First-principles data

DD-PBE0 on HSE06 geometries run on m-zirconium oxide, Ga–N defect pair (Ga_Zr–N_O), charge -1, spin 1/2, on the O site with 3 Zr at a mean 2.09 Å, about C1 symmetry, nucleus: Zr with 6 O at 2.04 to 2.27 Å and 1 N at 2.20 Å, 2.2 Å from the atom with the most spin (remark: this charge is never the stable one; the isotropic part is numerically unsure by about 3 MHz; the isotropic part lacks core polarization) finished: ⁹¹Zr isotropic hyperfine coupling constant = 14.9 MHz
PBEsol on HSE06 geometries run on ordered Hf0.5Zr0.5O2 (Pc, monoclinic), W–vacancy defect pair (W_Hf–V_Zr), polar orthorhombic phase, Hf and Zr in alternate (001) planes, charge -1, spin 1/2, about C1 symmetry, nucleus: Zr with 7 O at 2.00 to 2.29 Å, 2.13 Å from the atom with the most spin (remark: this charge is never the stable one; the isotropic part is numerically unsure by about 3 MHz; the isotropic part lacks core polarization) finished: ⁹¹Zr isotropic hyperfine coupling constant = 9.81 MHz